First-principles data

## unsupported (111) nanosheet comprising 6 cationic layers of orthorhombic Pca21-ZrO2, polar axis c, 1 × (OH⁻ on +P face, H⁺ on −P face) per 46 Å² cell, 2 Gd on Zr sites and 1 O vacancy per cell, dopants in the outermost cation plane on the positive side
LDA on r2SCAN+rVV10 geometries results
remark: not checked against measurements; includes a lasting rearrangement of the host
energy of solution of bixbyite Gd2O3 with formation of monoclinic ZrO2: -0.927 eV per Gd

## isolated slab with 6 metal-atom layers built from bulk antipolar Pbca Hf0.5Zr0.5O2 in the (001) orientation, indexing cell 10.0 × 5.2 × 5.1 Å, Hf–Zr alternating-plane order, bare faces, 2 Gd-for-Hf and 1 O vacancy per 53 Å² cell, dopants in the second cation layer from the surface
LDA on r2SCAN+rVV10 geometries results
remark: not checked against measurements; includes a lasting rearrangement of the host
energy of solution of bixbyite Gd2O3 with formation of monoclinic HfO2: -0.438 eV per Gd
vacuum-level step change ΔΔE_vac (doped minus undoped, dopant side minus opposite side): 1.03 eV

## isolated slab with 6 metal-atom layers built from bulk antipolar Pbca HfO2 in the (001) orientation, 2 Gd on Hf sites and 1 O vacancy per 52 Å² cell, dopants in the innermost layers, clean surfaces, indices of the 10.0 × 5.2 × 5.0 Å bulk cell
LDA on r2SCAN+rVV10 geometries results
remark: not checked against measurements; includes a rearrangement of a face
energy of solution of bixbyite Gd2O3 with formation of monoclinic HfO2: 0.218 eV per Gd
absolute change in vacuum-level offset upon doping: 1.04 eV